Simulation summary

| formula | space group | theory | remark | result |
|---|---|---|---|---|
| CsRbOsO4 | I-4 | GGA-PBEsol | - | arithmetic mean of the Voigt and Reuss shear moduli 3.32 GPa; VRH Young's modulus 9.28 GPa; largest normal-mode wavenumber at the simulation cell's Brillouin-zone center 877.6 cm⁻¹; ΔE<sub>mix</sub> vs. I-42m Rb<sub>2</sub>OsO<sub>4</sub> and I-42m Cs<sub>2</sub>OsO<sub>4</sub> -0.154 meV/atom; ν<sub>H</sub> 0.399; longitudinal sound speed in the polycrystalline material 2.155 km/s |
| Rb2InBr5 | P4/mmm | r²SCAN | - | arithmetic mean of the Voigt and Reuss shear moduli 3.17 GPa; VRH Young's modulus 8.73 GPa; C<sub>11</sub> 24.22 GPa; C<sub>12</sub> 1.88 GPa; C<sub>13</sub> 4.38 GPa; C<sub>33</sub> 41.77 GPa |
| As2 Lu1 Na3 | C2/m | PET-OMAD-S (machine-learned potential) | - | arithmetic mean of the Voigt and Reuss shear moduli 25.47 GPa; VRH Young's modulus 63.07 GPa; ν<sub>H</sub> 0.238; longitudinal sound speed in the polycrystalline material 3.833 km/s; v<sub>t</sub> (polycrystal) 2.248 km/s; elastic-constant Debye temperature T<sub>D</sub> 266.3 K |
| Cu1 In1 Pd1 Rh1 | F-43m | PET-OMat-S (machine-learned potential) | - | arithmetic mean of the Voigt and Reuss shear moduli 46.73 GPa; VRH Young's modulus 127.0 GPa; C<sub>11</sub> 176.8 GPa; C<sub>12</sub> 137.5 GPa; C<sub>44</sub> 82.39 GPa; ν<sub>H</sub> 0.359 |
| RbKMg6Cd2P6 | Fmm2 | PET-MAD-S 1.6+D3(BJ) (machine-learned potential) | - | arithmetic mean of the Voigt and Reuss shear moduli 19.05 GPa; VRH Young's modulus 48.08 GPa; largest normal-mode wavenumber at the simulation cell's Brillouin-zone center 403.5 cm⁻¹; ΔE<sub>mix</sub> vs. Pmm2 KMg<sub>3</sub>CdP<sub>3</sub> and Pmm2 RbMg<sub>3</sub>CdP<sub>3</sub> 0.694 meV/atom; ν<sub>H</sub> 0.262; longitudinal sound speed in the polycrystalline material 4.438 km/s |
| Ag1 Ir1 Mo2 Ru10 W2 | Imm2 | SevenNet-0 (machine-learned potential) | - | arithmetic mean of the Voigt and Reuss shear moduli 58.99 GPa; VRH Young's modulus 165.8 GPa; largest normal-mode wavenumber at the simulation cell's Brillouin-zone center 236.9 cm⁻¹; ΔE<sub>mix</sub> vs. Amm2 WMoRu<sub>5</sub>Ag and Amm2 WMoRu<sub>5</sub>Ir -9.449 meV/atom; ν<sub>H</sub> 0.405; longitudinal sound speed in the polycrystalline material 5.311 km/s |
| ScPd6PbGe | P-6 | PET-OMAD-S (machine-learned potential) | - | arithmetic mean of the Voigt and Reuss shear moduli 38.72 GPa; VRH Young's modulus 106.5 GPa; largest normal-mode wavenumber at the simulation cell's Brillouin-zone center 250.4 cm⁻¹; ΔE<sub>mix</sub> vs. P-62m ScPd<sub>6</sub>Ge<sub>2</sub> and P-62m ScPd<sub>6</sub>Pb<sub>2</sub> 12.03 meV/atom; ν<sub>H</sub> 0.375; longitudinal sound speed in the polycrystalline material 4.190 km/s |
| Se2 Te1 Y2 | Immm | r²SCAN | - | arithmetic mean of the Voigt and Reuss shear moduli 23.58 GPa; VRH Young's modulus 59.78 GPa; ν<sub>H</sub> 0.267; longitudinal sound speed in the polycrystalline material 3.945 km/s; v<sub>t</sub> (polycrystal) 2.223 km/s; elastic-constant Debye temperature T<sub>D</sub> 231.3 K |
| Ag2 Al1 Cu3 | P2/m | MACE-MPA-0 (machine-learned potential) | - | arithmetic mean of the Voigt and Reuss shear moduli 32.57 GPa; VRH Young's modulus 88.55 GPa; ν<sub>H</sub> 0.359; longitudinal sound speed in the polycrystalline material 4.225 km/s; v<sub>t</sub> (polycrystal) 1.980 km/s; elastic-constant Debye temperature T<sub>D</sub> 272.5 K |
| PNF2 | Cmc21 | r²SCAN+D3(BJ) | - | arithmetic mean of the Voigt and Reuss shear moduli 7.64 GPa; VRH Young's modulus 19.83 GPa; ν<sub>H</sub> 0.298 |
| CaCu2GeSe4 | I-42m | PET-MAD-S 1.6 (machine-learned potential) | - | arithmetic mean of the Voigt and Reuss shear moduli 13.36 GPa; VRH Young's modulus 36.94 GPa; C<sub>11</sub> 83.35 GPa; C<sub>12</sub> 58.81 GPa; C<sub>13</sub> 47.55 GPa; C<sub>33</sub> 47.02 GPa |
| As1 Cu1 F5 | C2/c | SevenNet-0+D3(BJ) (machine-learned potential) | not the ground state | arithmetic mean of the Voigt and Reuss shear moduli 11.02 GPa; VRH Young's modulus 28.04 GPa; ν<sub>H</sub> 0.272 |
| Ni4 Ta3 | I4/mmm | MACE-MPA-0 (machine-learned potential) | - | arithmetic mean of the Voigt and Reuss shear moduli 72.61 GPa; VRH Young's modulus 190.8 GPa; C<sub>11</sub> 215.2 GPa; C<sub>12</sub> 148.5 GPa; C<sub>13</sub> 128.7 GPa; C<sub>33</sub> 304.5 GPa |
| SrTl2S2 | R-3m | r²SCAN+rVV10 | - | arithmetic mean of the Voigt and Reuss shear moduli 16.96 GPa; VRH Young's modulus 42.61 GPa; C<sub>11</sub> 62.78 GPa; C<sub>12</sub> 19.57 GPa; C<sub>13</sub> 21.50 GPa; C<sub>33</sub> 29.37 GPa |
| Mg2 S3 Se1 Zn2 | Pmm2 | GGA-PBEsol | - | arithmetic mean of the Voigt and Reuss shear moduli 22.97 GPa; VRH Young's modulus 61.61 GPa; ν<sub>H</sub> 0.341; longitudinal sound speed in the polycrystalline material 5.289 km/s; v<sub>t</sub> (polycrystal) 2.599 km/s; elastic-constant Debye temperature T<sub>D</sub> 311.8 K |
| Be1 Os1 Si1 | I4mm | PET-OMat-S+D3(BJ) (machine-learned potential) | - | arithmetic mean of the Voigt and Reuss shear moduli 186.9 GPa; VRH Young's modulus 452.1 GPa; C<sub>11</sub> 482.6 GPa; C<sub>12</sub> 132.6 GPa; C<sub>13</sub> 139.4 GPa; C<sub>33</sub> 549.1 GPa |